Computed values

## Ge3AsP2 in C2/m, at T = 600 K
r²SCAN+rVV10 results
frequency below which heat is carried in 100 nm grains (50%): 73 cm-1
frequency below which heat is carried in 100 nm grains (90%): 142 cm-1

## matlockite-type CaClF, at T = 600 K
r2SCAN results
frequency below which heat is carried in 100 nm grains (50%): 109 cm-1
frequency below which heat is carried in 100 nm grains (90%): 276 cm-1

## Ba3ZnSb2O9 in P-3m1, at T = 600 K
r2SCAN results
frequency below which heat is carried in 100 nm grains (50%): 74 cm-1
frequency below which heat is carried in 100 nm grains (90%): 279 cm-1

## AgZnGaTe3 in Cm, at T = 300 K
r²SCAN+rVV10 results
frequency below which heat is carried in 100 nm grains (50%): 41 cm-1
frequency below which heat is carried in 100 nm grains (90%): 92 cm-1

## La2O3 in R-3c, at T = 300 K
r2SCAN results
frequency below which heat is carried in 100 nm grains (50%): 68 cm-1
frequency below which heat is carried in 100 nm grains (90%): 163 cm-1

## La6IrO12 in R-3, at 300 K
r2SCAN results
frequency below which heat is carried in 100 nm grains (50%): 59 cm-1
frequency below which heat is carried in 100 nm grains (90%): 153 cm-1

## Y4N2SeS2 in C2/m, at T = 300 K
r2SCAN results
frequency below which heat is carried in 100 nm grains (50%): 85 cm-1
frequency below which heat is carried in 100 nm grains (90%): 200 cm-1

## LaCuZnP2 in P3m1, at T = 600 K
r2SCAN results
frequency below which heat is carried in 100 nm grains (50%): 63 cm-1
frequency below which heat is carried in 100 nm grains (90%): 108 cm-1

## SrSi2B2O8 in Pnma, at 300 K
r2SCAN results
frequency below which heat is carried in 100 nm grains (50%): 87 cm-1
frequency below which heat is carried in 100 nm grains (90%): 384 cm-1

## ZnScGaO4 in R3m, at T = 300 K
r2SCAN results
frequency below which heat is carried in 100 nm grains (50%): 117 cm-1
frequency below which heat is carried in 100 nm grains (90%): 253 cm-1

## YS2 in C2/m, at T = 300 K
r2SCAN results
frequency below which heat is carried in 100 nm grains (50%): 87 cm-1
frequency below which heat is carried in 100 nm grains (90%): 181 cm-1

## Y3Au3Sb4 in I-43d, at 600 K
r2SCAN results
frequency below which heat is carried in 100 nm grains (50%): 29 cm-1
frequency below which heat is carried in 100 nm grains (90%): 72 cm-1

## MgIn2Se4 in R-3m, at 300 K
r²SCAN+rVV10 results
frequency below which heat is carried in 100 nm grains (50%): 52 cm-1
frequency below which heat is carried in 100 nm grains (90%): 89 cm-1

## HfZr2Ni4Sb4 in I-42m, at T = 300 K
r2SCAN results
frequency below which heat is carried in 100 nm grains (50%): 69 cm-1
frequency below which heat is carried in 100 nm grains (90%): 156 cm-1

## SrYAgTe3 in Pnma, at T = 300 K
r²SCAN+rVV10 results
frequency below which heat is carried in 100 nm grains (50%): 31 cm-1
frequency below which heat is carried in 100 nm grains (90%): 101 cm-1

## WMoSe2S2 in P3m1, at T = 300 K
r²SCAN+rVV10 results
frequency below which heat is carried in 100 nm grains (50%): 103 cm-1
frequency below which heat is carried in 100 nm grains (90%): 158 cm-1